LDA gives monoclinic ordered Al<sub>2</sub>S<sub>1.5</sub>Se<sub>1.5</sub> (space group P2/m, #10) an E<sub>f</sub> of -1.00 eV/atom.

SevenNet-l3i5 (machine-learned potential) predicts that NaLaRu2O6 (space group P4/mmm) has an E<sub>f</sub> of -1.65 eV/atom.

PBE predicts that hexagonal LaZn<sub>3</sub>C<sub>2</sub> (space group P6/mmm, #191) has an E<sub>f</sub> of 0.64 eV/atom.

PBE gives trigonal Al<sub>3</sub>PAs<sub>2</sub> (space group P3m1, #156) an E<sub>f</sub> of -0.53 eV/atom.

PBE+rVV10L predicts that monoclinic Sb<sub>4</sub>N<sub>3</sub>F<sub>3</sub> (space group C2/m, #12) (remark: doubtful: it includes the strain energy of another functional's geometry) has an E<sub>f</sub> of -0.59 eV/atom.

SevenNet-l3i5 (machine-learned potential) predicts that trigonal TaMo<sub>2</sub>N<sub>3</sub> (space group P-3m1, #164) has an E<sub>f</sub> of -0.47 eV/atom.

LDA gives hexagonal MgCo<sub>6</sub>P<sub>4</sub> (space group P-6m2, #187) (remark: doubtful: it includes the strain energy of another functional's geometry) an E<sub>f</sub> of -0.77 eV/atom.

rev-vdW-DF2 predicts that trigonal Ti<sub>3</sub>Ta<sub>3</sub>Al<sub>2</sub>C<sub>4</sub> (space group P-3m1, #164) has an E<sub>f</sub> of -0.82 eV/atom.

PBEsol gives orthorhombic SnGe<sub>2</sub>C<sub>3</sub> (space group Imm2, #44) an E<sub>f</sub> of 0.53 eV/atom.

PBE predicts that hexagonal Ba<sub>3</sub>ReH<sub>7</sub> (space group P6<sub>3</sub>/mmc, #194) has an E<sub>f</sub> of -0.37 eV/atom.

PBEsol gives orthorhombic PbGe<sub>9</sub> (space group Imm2, #44) an E<sub>f</sub> of 0.08 eV/atom.

PET-OMat-S (machine-learned potential) predicts that monoclinic CoPt<sub>3</sub>GeSi<sub>3</sub> (space group Pm, #6) has an E<sub>f</sub> of -0.58 eV/atom.

PBE predicts that orthorhombic SrCaRu<sub>2</sub>O<sub>6</sub> (space group Imm2, #44) (remark: doubtful: it includes the strain energy of another functional's geometry) has an E<sub>f</sub> of -1.74 eV/atom.

PET-OMat-S (machine-learned potential) gives cubic Au<sub>2</sub>NiAg (space group F-43m, #216) an E<sub>f</sub> of 0.11 eV/atom.

PBE+U gives trigonal Ag<sub>6</sub>TiMn<sub>2</sub>F<sub>18</sub> (space group P-3m1, #164) an E<sub>f</sub> of -2.21 eV/atom.

PBEsol predicts that MgCuBi (space group P4/nmm) has an E<sub>f</sub> of -0.08 eV/atom.